Relaxed structures from a DFT study of SiH2I2 adsorbed on Si-terminated TaSi2(10-12) precovered with 15.7 F per nm²

They can include metastable forms and reference structures, such as a clean host or a free molecule. Learned potentials proposed many of the starting structures, and made any amorphous part.

A slab (F24H2I2Si61Ta27), relaxed in rev-vdW-DF2 with the first 45 atoms held:
116
Lattice="14.3049 0 0 -4.6427 10.6756 0 0 0 27.5" pbc="T T F"
Si 10.787 1.638 6
Si 6.519 2.264 6.038
Si -0.298 5.197 6
Si 9.74 5.822 6.038
Si 2.923 8.755 6
Si -1.344 9.381 6.038
Si 13.721 0.529 6.488
Si 2.636 4.087 6.488
Si 5.857 7.646 6.488
Ta 8.317 0.564 6.88
Si 4.068 1.101 6.86
Ta 11.538 4.123 6.88
Si 7.289 4.66 6.86
Ta 0.454 7.681 6.88
Si 10.509 8.218 6.86
Ta 0.257 3.004 7.31
Ta 3.478 6.563 7.31
Ta 6.698 10.121 7.31
Ta 1.67 0.107 7.74
Ta 4.891 3.665 7.74
Ta 8.112 7.224 7.74
Si 9.069 3.049 7.759
Si -2.015 6.607 7.759
Si 1.205 10.166 7.759
Si 12.182 1.921 8.132
Si 1.098 5.48 8.132
Si 4.319 9.038 8.132
Si 6.761 2.045 8.581
Si 2.493 2.671 8.62
Si 9.981 5.604 8.581
Si 5.714 6.229 8.62
Si -1.103 9.162 8.581
Si 8.935 9.788 8.62
Si 9.695 0.936 9.069
Si -1.389 4.494 9.069
Si 1.831 8.053 9.069
Si 0.042 1.508 9.442
Si 3.263 5.067 9.442
Si 6.483 8.625 9.442
Ta 4.291 0.971 9.461
Ta 7.512 4.53 9.461
Ta 10.733 8.088 9.461
Ta 10.536 3.411 9.891
Ta -0.548 6.97 9.891
Ta 2.672 10.528 9.891
Ta 11.924 0.517 10.3
Si 5.036 3.439 10.345
Ta 0.851 4.104 10.338
Ta 4.082 7.653 10.314
Si -2.823 10.57 10.34
Si 8.282 7.009 10.361
Si 8.18 2.345 10.739
Si 11.401 5.903 10.733
Si 0.29 9.467 10.685
Si 2.757 2.468 11.176
Si 5.94 6.031 11.175
Si 1.701 6.653 11.245
Si 9.178 9.577 11.191
Si 12.792 3.105 11.287
Si 4.922 10.237 11.264
Si 8.921 4.912 11.606
Si -2.241 8.508 11.589
Si 5.691 1.372 11.687
Ta 6.761 8.489 11.928
Ta 0.329 1.344 11.983
Ta 3.559 4.914 11.966
Si 10.341 1.936 12.104
Si -0.808 5.499 12.139
Si 2.437 9.002 12.099
Ta 3.352 0.227 12.398
Ta 6.651 3.848 12.407
Ta 9.821 7.34 12.443
Ta -0.013 8.033 12.777
Ta 7.914 0.961 12.901
Ta 11.147 4.486 12.89
Si 12.381 0.748 12.971
Si 1.274 4.391 13.021
Si 4.475 8.001 13.004
Si 7.093 6.353 13.522
F 0.866 2.825 13.631
F 3.915 6.469 13.626
F 7.265 9.908 13.632
Si 1.037 10.277 13.661
Si 3.929 3.429 14.045
Si -3.844 10.504 14.012
F 3.461 1.803 14.078
F 10.02 8.85 14.094
F 8.707 6.647 14.214
Si 0.937 6.251 14.421
F -1.619 7.758 14.41
F -2.216 10.222 14.374
F 5.518 3.111 14.46
Si 8.056 3.635 14.524
F 9.618 4.241 14.545
Si -2.222 6.184 14.637
Si 4.036 9.762 14.613
F 12.05 1.376 14.714
F 8.429 2.009 14.859
F 6.318 6.444 14.947
Si 12.109 3.123 15.008
F 5.621 0.226 15.164
F -0.655 5.794 15.369
F 0.305 0.288 15.458
F 3.36 3.879 15.468
F -0.724 3.153 15.627
F 3.005 9.017 15.614
F 5.315 10.018 15.556
F 1.815 6.27 15.758
F 7.607 4.072 15.989
F 11.305 6.411 16.016
F 11.153 3.08 16.29
H 11.695 0.572 17.392
I 8.319 8.266 17.433
Si 7.801 10.462 18.403
I 0.154 1.039 19.018
H 6.999 10.238 19.632

A slab (F24H2I2Si61Ta27), relaxed in rev-vdW-DF2 with the first 45 atoms held:
116
Lattice="14.3049 0 0 -4.6427 10.6756 0 0 0 27.5" pbc="T T F"
Si 10.787 1.638 6
Si 6.519 2.264 6.038
Si -0.298 5.197 6
Si 9.74 5.822 6.038
Si 2.923 8.755 6
Si -1.344 9.381 6.038
Si 13.721 0.529 6.488
Si 2.636 4.087 6.488
Si 5.857 7.646 6.488
Ta 8.317 0.564 6.88
Si 4.068 1.101 6.86
Ta 11.538 4.123 6.88
Si 7.289 4.66 6.86
Ta 0.454 7.681 6.88
Si 10.509 8.218 6.86
Ta 0.257 3.004 7.31
Ta 3.478 6.563 7.31
Ta 6.698 10.121 7.31
Ta 1.67 0.107 7.74
Ta 4.891 3.665 7.74
Ta 8.112 7.224 7.74
Si 9.069 3.049 7.759
Si -2.015 6.607 7.759
Si 1.205 10.166 7.759
Si 12.182 1.921 8.132
Si 1.098 5.48 8.132
Si 4.319 9.038 8.132
Si 6.761 2.045 8.581
Si 2.493 2.671 8.62
Si 9.981 5.604 8.581
Si 5.714 6.229 8.62
Si -1.103 9.162 8.581
Si 8.935 9.788 8.62
Si 9.695 0.936 9.069
Si -1.389 4.494 9.069
Si 1.831 8.053 9.069
Si 0.042 1.508 9.442
Si 3.263 5.067 9.442
Si 6.483 8.625 9.442
Ta 4.291 0.971 9.461
Ta 7.512 4.53 9.461
Ta 10.733 8.088 9.461
Ta 10.536 3.411 9.891
Ta -0.548 6.97 9.891
Ta 2.672 10.528 9.891
Ta 11.926 0.512 10.283
Si 5.024 3.448 10.34
Ta 0.841 4.068 10.262
Ta 4.094 7.655 10.308
Si -2.826 10.552 10.35
Si 8.281 7.02 10.351
Si 8.176 2.357 10.732
Si 11.356 5.888 10.728
Si 0.295 9.451 10.701
Si 2.752 2.488 11.191
Si 12.808 3.079 11.249
Si 5.949 6.045 11.174
Si 1.734 6.663 11.2
Si 9.187 9.611 11.193
Si 4.924 10.235 11.25
Si 8.919 4.934 11.618
Si 5.681 1.389 11.684
Si -2.213 8.481 11.667
Ta 6.772 8.516 11.923
Ta 0.346 1.386 11.979
Ta 3.548 4.939 11.983
Si 10.347 1.885 12.075
Si -0.833 5.452 12.122
Si 2.477 9.018 12.114
Ta 3.329 0.233 12.389
Ta 6.631 3.86 12.396
Ta 9.77 7.368 12.421
Ta 11.133 4.364 12.844
Ta 0.097 7.969 12.809
Ta 7.92 0.99 12.884
Si 1.224 4.505 12.854
Si 12.393 0.862 13.001
Si 4.501 8.022 13.016
Si 7.107 6.388 13.515
F 0.783 3.008 13.61
F 3.978 6.461 13.578
F 7.274 9.992 13.596
Si 0.989 10.287 13.562
Si -3.85 10.573 14.037
F 3.43 1.813 14.104
Si 3.889 3.445 14.063
Si -2.722 6.496 14.18
F 9.869 8.997 14.151
F 8.666 6.63 14.258
F -1.389 7.538 14.436
F -2.23 10.148 14.354
F 5.476 3.155 14.497
Si 8.03 3.639 14.514
F 9.62 4.165 14.519
Si 4.178 9.845 14.572
F 12.154 1.451 14.744
F 8.347 2.005 14.877
F 6.285 6.469 14.919
F 5.721 0.328 15.033
Si 12.15 3.241 15.035
Si 1.176 6.984 15.06
F 0.43 0.434 15.501
F 3.289 3.887 15.481
F 5.473 10.052 15.506
F -0.702 3.336 15.681
F 0.294 5.817 15.743
F 11.099 6.57 15.719
F 2.597 6.755 15.738
F 3.094 9.327 15.666
F 7.615 4.117 15.979
F 11.19 3.153 16.314
H 3.636 0.707 16.627
I 0.077 8.418 17.505
Si 4.361 0.21 17.818
I 6.419 1.431 18.213
H 3.526 0.217 19.045

A slab (F24H2I2Si61Ta27), relaxed in rev-vdW-DF2 with the first 45 atoms held:
116
Lattice="14.3049 0 0 -4.6427 10.6756 0 0 0 27.5" pbc="T T F"
Si 10.787 1.638 6
Si 6.519 2.264 6.038
Si -0.298 5.197 6
Si 9.74 5.822 6.038
Si 2.923 8.755 6
Si -1.344 9.381 6.038
Si 13.721 0.529 6.488
Si 2.636 4.087 6.488
Si 5.857 7.646 6.488
Ta 8.317 0.564 6.88
Si 4.068 1.101 6.86
Ta 11.538 4.123 6.88
Si 7.289 4.66 6.86
Ta 0.454 7.681 6.88
Si 10.509 8.218 6.86
Ta 0.257 3.004 7.31
Ta 3.478 6.563 7.31
Ta 6.698 10.121 7.31
Ta 1.67 0.107 7.74
Ta 4.891 3.665 7.74
Ta 8.112 7.224 7.74
Si 9.069 3.049 7.759
Si -2.015 6.607 7.759
Si 1.205 10.166 7.759
Si 12.182 1.921 8.132
Si 1.098 5.48 8.132
Si 4.319 9.038 8.132
Si 6.761 2.045 8.581
Si 2.493 2.671 8.62
Si 9.981 5.604 8.581
Si 5.714 6.229 8.62
Si -1.103 9.162 8.581
Si 8.935 9.788 8.62
Si 9.695 0.936 9.069
Si -1.389 4.494 9.069
Si 1.831 8.053 9.069
Si 0.042 1.508 9.442
Si 3.263 5.067 9.442
Si 6.483 8.625 9.442
Ta 4.291 0.971 9.461
Ta 7.512 4.53 9.461
Ta 10.733 8.088 9.461
Ta 10.536 3.411 9.891
Ta -0.548 6.97 9.891
Ta 2.672 10.528 9.891
Ta 11.925 0.515 10.283
Si 5.026 3.457 10.341
Ta 0.84 4.068 10.261
Ta 4.097 7.657 10.312
Si -2.83 10.552 10.35
Si 8.279 7.019 10.352
Si 8.175 2.342 10.742
Si 11.354 5.89 10.723
Si 0.296 9.449 10.707
Si 2.752 2.492 11.189
Si 12.804 3.083 11.243
Si 5.951 6.038 11.178
Si 1.736 6.663 11.199
Si 9.183 9.613 11.19
Si 4.923 10.244 11.254
Si 8.917 4.934 11.62
Si 5.678 1.394 11.664
Si -2.21 8.487 11.678
Ta 6.772 8.519 11.922
Ta 0.34 1.393 11.977
Ta 3.542 4.939 11.978
Si 10.325 1.899 12.096
Si -0.838 5.453 12.119
Si 2.486 9.026 12.123
Ta 3.307 0.25 12.398
Ta 6.631 3.855 12.41
Ta 9.769 7.372 12.42
Ta 11.135 4.374 12.841
Ta 0.099 7.944 12.818
Ta 7.895 0.954 12.907
Si 1.218 4.515 12.854
Si 12.381 0.888 13.005
Si 4.506 7.981 13.007
Si 7.115 6.381 13.516
Si 0.937 10.282 13.461
F 0.784 3.01 13.605
F 3.979 6.436 13.592
F 7.278 10.007 13.59
Si -3.869 10.581 14.041
F 3.449 1.815 14.131
Si 3.863 3.457 14.061
F 9.859 9.002 14.146
Si -2.726 6.501 14.184
F 8.668 6.649 14.258
F -1.388 7.539 14.438
F -2.249 10.164 14.358
F 5.459 3.233 14.495
Si 8.071 3.599 14.51
F 9.623 4.23 14.526
Si 4.247 9.8 14.534
F 6.178 0.563 14.714
F 12.169 1.472 14.754
F 8.542 2.004 14.852
F 6.293 6.45 14.922
Si 12.152 3.268 15.028
Si 1.179 7.014 15.094
F 0.399 0.439 15.501
F 3.253 3.904 15.473
F 5.524 9.999 15.494
F 3.136 9.319 15.627
F -0.694 3.4 15.659
F 11.097 6.589 15.722
F 2.594 6.771 15.774
F 0.239 5.975 15.887
F 7.607 4.006 15.983
F 11.203 3.182 16.314
H 4.885 1.466 16.953
I -0.007 8.91 17.218
H 7.092 0.411 17.444
Si 5.647 0.476 17.752
I 5.288 0.89 20.122

A slab (F24H2I2Si61Ta27), relaxed in rev-vdW-DF2 with the first 45 atoms held:
116
Lattice="14.3049 0 0 -4.6427 10.6756 0 0 0 27.5" pbc="T T F"
Si 10.787 1.638 6
Si 6.519 2.264 6.038
Si -0.298 5.197 6
Si 9.74 5.822 6.038
Si 2.923 8.755 6
Si -1.344 9.381 6.038
Si 13.721 0.529 6.488
Si 2.636 4.087 6.488
Si 5.857 7.646 6.488
Ta 8.317 0.564 6.88
Si 4.068 1.101 6.86
Ta 11.538 4.123 6.88
Si 7.289 4.66 6.86
Ta 0.454 7.681 6.88
Si 10.509 8.218 6.86
Ta 0.257 3.004 7.31
Ta 3.478 6.563 7.31
Ta 6.698 10.121 7.31
Ta 1.67 0.107 7.74
Ta 4.891 3.665 7.74
Ta 8.112 7.224 7.74
Si 9.069 3.049 7.759
Si -2.015 6.607 7.759
Si 1.205 10.166 7.759
Si 12.182 1.921 8.132
Si 1.098 5.48 8.132
Si 4.319 9.038 8.132
Si 6.761 2.045 8.581
Si 2.493 2.671 8.62
Si 9.982 5.604 8.581
Si 5.714 6.229 8.62
Si -1.103 9.162 8.581
Si 8.935 9.788 8.62
Si 9.695 0.936 9.069
Si -1.389 4.494 9.069
Si 1.831 8.053 9.069
Si 0.042 1.508 9.442
Si 3.263 5.067 9.442
Si 6.483 8.625 9.442
Ta 4.291 0.971 9.461
Ta 7.512 4.53 9.461
Ta 10.733 8.088 9.461
Ta 10.536 3.411 9.891
Ta -0.548 6.97 9.891
Ta 2.672 10.528 9.891
Ta 11.926 0.512 10.283
Si 5.026 3.439 10.344
Ta 0.848 4.08 10.286
Ta 4.093 7.653 10.302
Si 8.28 7.019 10.351
Si -2.823 10.555 10.352
Si 8.177 2.357 10.735
Si 11.35 5.888 10.724
Si 0.295 9.459 10.695
Si 2.753 2.476 11.193
Si 12.805 3.074 11.25
Si 5.95 6.04 11.174
Si 1.738 6.664 11.187
Si 9.185 9.613 11.193
Si 4.928 10.238 11.252
Si 8.919 4.93 11.617
Si 5.677 1.376 11.693
Si -2.228 8.48 11.655
Ta 6.776 8.518 11.924
Ta 0.343 1.382 11.975
Ta 3.551 4.931 11.984
Si 10.351 1.884 12.079
Si -0.85 5.436 12.107
Si 2.468 9.007 12.1
Ta 3.341 0.218 12.4
Ta 6.637 3.853 12.396
Ta 9.77 7.366 12.421
Ta 11.136 4.373 12.843
Ta 0.083 7.981 12.785
Ta 7.911 0.977 12.885
Si 1.215 4.51 12.905
Si 12.394 0.87 13.014
Si 4.507 8.034 12.998
Si 7.113 6.39 13.51
F 3.999 6.459 13.549
F 0.805 2.977 13.604
F 7.264 10.005 13.606
Si 1.021 10.267 13.635
Si -3.85 10.568 14.031
F 3.444 1.788 14.093
Si 3.903 3.418 14.066
F 9.876 8.989 14.134
Si -2.701 6.52 14.172
F 8.673 6.614 14.256
F -2.23 10.148 14.343
F -1.389 7.588 14.421
F 5.495 3.131 14.478
Si 8.037 3.637 14.519
F 9.631 4.152 14.521
Si 4.114 9.823 14.592
F 12.17 1.477 14.752
Si 1.201 6.665 14.783
F 8.338 1.998 14.872
F 6.282 6.441 14.907
Si 12.176 3.274 15.035
F 5.617 0.227 15.133
F 0.416 0.449 15.478
F 3.303 3.849 15.481
F 5.41 10.075 15.513
F -0.661 3.391 15.642
F 2.561 6.562 15.595
F 11.123 6.561 15.708
F 3.068 9.2 15.659
F 0.163 5.99 15.804
F 7.618 4.114 15.978
F 11.237 3.197 16.327
I 8.273 8.411 17.401
H 11.473 0.64 17.488
Si 7.665 10.55 18.446
I -0.035 1.229 19.009
H 6.93 10.248 19.701

A slab (F24Si60Ta27), relaxed in rev-vdW-DF2 with the first 45 atoms held:
111
Lattice="14.3049 0 0 -4.6427 10.6756 0 0 0 27.5" pbc="T T F"
Si 10.787 1.638 6
Si 6.519 2.264 6.038
Si -0.298 5.197 6
Si 9.74 5.822 6.038
Si 2.923 8.755 6
Si -1.344 9.381 6.038
Si 13.721 0.529 6.488
Si 2.636 4.087 6.488
Si 5.857 7.646 6.488
Ta 8.317 0.564 6.88
Si 4.068 1.101 6.86
Ta 11.538 4.123 6.88
Si 7.289 4.66 6.86
Ta 0.454 7.681 6.88
Si 10.509 8.218 6.86
Ta 0.257 3.004 7.31
Ta 3.478 6.563 7.31
Ta 6.698 10.121 7.31
Ta 1.67 0.107 7.74
Ta 4.891 3.665 7.74
Ta 8.112 7.224 7.74
Si 9.069 3.049 7.759
Si -2.015 6.607 7.759
Si 1.205 10.166 7.759
Si 12.182 1.921 8.132
Si 1.098 5.48 8.132
Si 4.319 9.038 8.132
Si 6.761 2.045 8.581
Si 2.493 2.671 8.62
Si 9.981 5.604 8.581
Si 5.714 6.229 8.62
Si -1.103 9.162 8.581
Si 8.935 9.788 8.62
Si 9.695 0.936 9.069
Si -1.389 4.494 9.069
Si 1.831 8.053 9.069
Si 0.042 1.508 9.442
Si 3.263 5.067 9.442
Si 6.483 8.625 9.442
Ta 4.291 0.971 9.461
Ta 7.512 4.53 9.461
Ta 10.733 8.088 9.461
Ta 10.536 3.411 9.891
Ta -0.548 6.97 9.891
Ta 2.672 10.528 9.891
Ta 11.926 0.512 10.282
Si 5.027 3.439 10.344
Ta 0.847 4.08 10.286
Ta 4.093 7.652 10.3
Si 8.28 7.019 10.35
Si -2.824 10.555 10.352
Si 8.176 2.356 10.736
Si 11.349 5.888 10.725
Si 0.295 9.459 10.694
Si 2.752 2.476 11.193
Si 5.95 6.04 11.173
Si 1.738 6.663 11.185
Si 9.187 9.613 11.193
Si 12.806 3.074 11.25
Si 4.928 10.238 11.25
Si 8.919 4.931 11.618
Si 5.678 1.376 11.693
Si -2.23 8.481 11.656
Ta 6.776 8.518 11.922
Ta 0.343 1.382 11.978
Ta 3.551 4.931 11.983
Si 10.351 1.885 12.077
Si -0.851 5.435 12.104
Si 2.468 9.007 12.1
Ta 3.341 0.218 12.399
Ta 6.637 3.853 12.397
Ta 9.768 7.366 12.421
Ta 11.136 4.372 12.844
Ta 0.084 7.979 12.783
Ta 7.914 0.976 12.887
Si 1.217 4.515 12.905
Si 12.392 0.871 13.011
Si 4.506 8.033 12.993
Si 7.114 6.391 13.513
F 4.001 6.458 13.547
F 0.802 2.983 13.605
F 7.264 10.004 13.602
Si 1.021 10.264 13.634
Si -3.855 10.568 14.039
F 3.443 1.787 14.092
Si 3.902 3.417 14.064
F 9.866 8.989 14.146
Si -2.701 6.52 14.172
F 8.673 6.62 14.258
F -2.234 10.146 14.342
F -1.386 7.585 14.418
F 5.495 3.128 14.475
Si 8.036 3.637 14.519
F 9.629 4.156 14.522
Si 4.123 9.822 14.596
F 12.166 1.472 14.748
Si 1.205 6.66 14.777
F 8.34 1.999 14.87
F 6.286 6.465 14.911
Si 12.169 3.266 15.038
F 5.618 0.225 15.132
F 0.412 0.43 15.494
F 3.304 3.849 15.479
F 5.422 10.048 15.517
F -0.669 3.382 15.649
F 2.564 6.563 15.59
F 11.122 6.575 15.707
F 3.068 9.197 15.652
F 0.169 5.982 15.798
F 7.611 4.112 15.977
F 11.227 3.184 16.325
